Calculated properties

At the r2SCAN+rVV10 level, AlSi₃Ti₂ (#38) shows an energy of formation of -0.6 eV/atom.

At the r2SCAN meta-GGA level, BHf₃N₃Zr (#160) shows an energy of formation of -1.6 eV/atom.

According to r2SCAN meta-GGA, MgTh (#221) has an energy of formation of 0.1 eV/atom.

According to r2SCAN meta-GGA, L12 Co₃Ti (#221) has an energy of formation of -0.2 eV/atom.

According to r2SCAN meta-GGA, S₅Sc₆ (#12) has an energy of formation of -1.9 eV/atom.

According to r2SCAN+rVV10, Ba₂Bi₃Cd₂ (#12) has an energy of formation of -0.7 eV/atom.

According to r2SCAN meta-GGA, IrMgNi (#74) has an energy of formation of -0.3 eV/atom.

According to rev-vdW-DF2, MgGa2SnN4 (Pmn21) has an energy of formation of -0.5 eV/atom.

At the r2SCAN meta-GGA level, GaPd₂Pr (#62) shows an energy of formation of -0.9 eV/atom.

According to r2SCAN+rVV10, Al₂MgO₄ spinel (#227) has an energy of formation of -3.3 eV/atom. Measurements on Al2MgO4 (Fd-3m) find a formation enthalpy of -2299.1 kJ/mol (298.15 K, oxide melt solution calorimetry).

At the r2SCAN meta-GGA level, In5S5Cl (P21/m) shows an energy of formation of -0.8 eV/atom.

At the r2SCAN+U level, Ni₂O₈SrV₂ (#110) shows an energy of formation of -2.3 eV/atom.